compound & space group & case & functional & result & measured \\
\hline
Ti$_{4}$CO & P2/m & in the unit cell of Zr$_{4}$CO & MACE-MPA-0 (machine-learned potential) & lowest optical-branch frequency at the BZ center (negative for an imaginary mode) 127.7 cm^-1 & - \\
TlLiCd$_{3}$O$_{4}$ (thallium lithium cadmium oxide) & Cm & in the unit cell of CsLiCd$_{3}$O$_{4}$ & HSE06 & lowest optical-branch frequency at the BZ center (negative for an imaginary mode) -39.60 cm^-1 & - \\
WAlO$_{4}$ (tungsten aluminum oxide) & C2/m & sheared by +3% between the [100] and [010] axes & PET-MAD-S 1.6+D3(BJ) (machine-learned potential) & lowest optical-branch frequency at the BZ center (negative for an imaginary mode) 158.8 cm^-1 & - \\
K$_{2}$TlAsCl$_{6}$ & R3 & - & r2SCAN & lowest optical-branch frequency at the BZ center (negative for an imaginary mode) 42.93 cm^-1; average high-frequency dielectric constant 3.559; directionally averaged long-wavelength refractive index 1.887 & - \\
HfZr3P2 & I4mm & - & PET-OMAD-S (machine-learned potential) & lowest optical-branch frequency at the BZ center (negative for an imaginary mode) 101.3 cm^-1 & - \\
ZrSnSSe$_{3}$ & Cm & - & PET-OMat-S+D3(BJ) (machine-learned potential) & lowest optical-branch frequency at the BZ center (negative for an imaginary mode) 25.12 cm^-1 & - \\
ScCu$_{4}$Al intermetallic & F$\bar{4}$3m & - & SevenNet-0 (machine-learned potential) & lowest optical-branch frequency at the BZ center (negative for an imaginary mode) 68.28 cm^-1 & - \\
Hf$_{3}$TeSe$_{8}$ & R$\bar{3}$m & - & rVV10 & lowest optical-branch frequency at the BZ center (negative for an imaginary mode) 22.61 cm^-1 & - \\
scheelite-type HfSiO$_{4}$ & - & - & PBEsol & lowest optical-branch frequency at the BZ center (negative for an imaginary mode) 151.4 cm^-1; average high-frequency dielectric constant 4.333; directionally averaged long-wavelength refractive index 2.082; double refraction (n$_{e}$ − n$_{o}$) -0.017 & HfSiO4 (phase not stated): electronic permittivity = 3.8 \\
Hf2CoN & Cmcm & -1.6% uniaxial strain along [010] & r2SCAN & lowest optical-branch frequency at the BZ center (negative for an imaginary mode) 32.76 cm^-1 & - \\
RhBr$_{3}$ (rhodium bromide) & C2/m & - & PET-MAD-S 1.6+D3(BJ) (machine-learned potential) & lowest optical-branch frequency at the BZ center (negative for an imaginary mode) 74.97 cm^-1 & - \\
InGa3P3Sb & Pm & - & MACE-MPA-0 (machine-learned potential) & lowest optical-branch frequency at the BZ center (negative for an imaginary mode) 49.83 cm^-1 & - \\